HSE06 run on Bi2OSF2 in Pmc21, (110) surface, 6.9 Å film finished: computed bandgap = 3.42 eV
r2SCAN run on GaN (gallium(III) nitride), Be_Ga, site fraction 1/18 finished: lattice parameter a = 3.162 angstrom, lattice parameter c = 5.159 angstrom, mean distance between the dopant and its 4 nearest neighbours = 1.820 angstrom, relative change in volume per atom = -1.797 %
HSE06 run on Ba2PdCu3Sb4 in P-4m2, neutral Vac_Cu (4-fold site), 30-site supercell, all Δμ = 0 relative to the elemental phases (remark: doubtful: it includes the strain energy of another functional's geometry) finished: energy of formation = 0.60 eV
HSE06 run on NiB4 in R-3m finished: average DOS within approximately ±0.4 eV of the Fermi level = 0.103 states/eV per atom
r2SCAN run on Ta2Nb2Ru in I4/mmm, (001) surface plane, 16.3 Å thick layer finished: WF = 4.07 eV
rVV10 run on TaWSSe3 in Cm finished: average DOS within approximately ±0.4 eV of the Fermi level = 0.376 states/eV per atom
PBEsol+D3(BJ) run on KAgSe in P4/nmm, (100) surface plane, 8.9 Å thick layer (remark: doubtful: it includes the strain energy of another functional's geometry) finished: surface energy per unit area = 0.71 J m-2
r2SCAN run on Hf6InGaN in F-43m finished: atomic volume = 18.8 Å^3/atom